DFT results

crystal & space group & method & result \\
\hline
NiTeF2 & R-3m & r²SCAN+U+rVV10 & density of states at the Fermi level 0.23 per eV per atom \\
BaCuPS$_4$ & I$\bar{4}$ & r²SCAN+rVV10 & first-order pressure coefficient of the electronic gap -64.5 meV/GPa; calculated V(dE_g/dV) 2.21 eV; calculated V(∂E$_g$^dir/∂V) 1.60 eV; bulk modulus (K) 34.3 GPa \\
Rb2KCdCl5 & Immm & r²SCAN+rVV10 & mean Rb Bader volume 27.9 Å³; mean K Bader volume 25.1 Å³; mean Cd Bader volume 15.1 Å³; mean Cl Bader volume 34.5 Å³ \\
CsEuVS$_4$ & P2$_1$/m & r²SCAN+rVV10 & net spin moment 1.0 μ_B/atom \\
TlAuZrSe$_3$ & P2$_1$/m & r²SCAN+rVV10 & mean Tl Bader volume 28.8 Å³; mean Au Bader volume 21.2 Å³; mean Zr Bader volume 13.3 Å³; mean Se Bader volume 28.7 Å³ \\
RbNaPH & P3m1 & r²SCAN+rVV10 & electron density-of-states effective mass 0.33 mₑ; effective density of states in the conduction band at room temperature 4.8e+18 cm⁻³; energy separation between the two lowest conduction bands 1.28 eV; valence-band hole effective mass 1.8 mₑ; density of states effective mass of holes 2.9 mₑ; valence-band effective DOS at room temperature 1.2e+20 cm⁻³ \\
AuSH & Aem2 & r²SCAN+rVV10 & mean Au Bader volume 25.8 Å³; mean H Bader volume 5.2 Å³; mean S Bader volume 22.5 Å³ \\
Ta$_3$CoAl$_2$C & Fd$\bar{3}$m & r2SCAN & density of states at the Fermi energy including spin-orbit interaction 0.37 per eV per atom; E$_{coh}$ (SOC) 6.61 eV/atom \\